Computed values

monoclinic HfO2 in P21/c, #14, S_O-S_O associate, charge +1, spin 1/2, on the O site with 3 Hf at a mean 2.08 Å and the O site with 3 Hf at a mean 2.08 Å, about C1 symmetry, nucleus: O with 4 Hf at 2.08 to 2.27 Å, 6.97 Å from the atom with the most spin
functional: PBEsol on HSE06 geometries
remark: this charge is never the stable one
isotropic ¹⁷O hyperfine coupling a: -6.36 MHz
axial ¹⁷O hyperfine coupling b (A∥ = a + 2b): -1.76 MHz
quadrupole coupling eQVzz/h of ¹⁷O: 0.76 MHz
net spin on the atom (in its Voronoi cell): 0.012 electrons